We ran WC on a slab model of the (0001) surface of FeCo₄ (slab thickness ca. 8 Å, Miller indices {111} in the underlying cubic lattice, Ni substitution at the outermost Co positions) and found that its DOS within ~0.2 eV of EF is 1.254 states/eV per atom, its electron spin polarization in an energy window around EF is -71.24 % and its largest on-site spin moment is 2.587 Bohr magnetons.